Compound  System  Functional  d_min(Ir–Al), adsorbate Ir to surface Al [angstrom]  Minimum Ir-Ir bond length between adsorbate and surface [angstrom]  Longest Ir–C bond in the adsorbed species [angstrom]  max. C-C bond length (adsorbate) [angstrom]
Ir(cod) adsorbed on Al/Ir-terminated IrAl(110)  cod: 1,5-cyclooctadiene  rev-vdW-DF2  2.43  2.81  2.22  1.54